DFT results

ωB97M-V/SMD//B3LYP-D4 run on Si–C acid hydrolysis by H₃O⁺(aq) in SiC or SiCO modeled as a SiF₃-CH(SiH₃)₂ cluster, 1 M etchant, 3 more waters treated explicitly, associative channel (remark: this method missed its lab check; the change with temperature is unreliable; probably too high, as the hydronium must stay beside the bond) finished: Gibbs free energy barrier at 80 °C (largest rise from the reactants or any preceding minimum) = 199.7 kJ mol⁻¹, log10(k_Eyring/s⁻¹) per bond at 80 °C with 1 mol/L etchant = -16.7, Gibbs free energy barrier at 160 °C (largest rise from the reactants or any preceding minimum) = 217.9 kJ mol⁻¹, log10(k_Eyring/s⁻¹) per bond at 160 °C with 1 mol/L etchant = -13.3
B2GP-PLYP-D3(BJ)//ωB97X-D3(BJ) run on unimolecular gas-phase decomposition of CF₃OCH₃ to CF₃ + OCH₃, parent molecule: methyl trifluoromethyl ether (remark: not checked against measurements) finished: bond dissociation energy at 0 K = 4.36 eV